DFT results

gas-phase reaction Al(C2H5)F2 → Al(C2H5)F + F by optB88-vdW//PBE0-D3(BJ) (remark: not checked against measurements) -> heat of reaction, ΔH, at 298 K 655.9 kJ/mol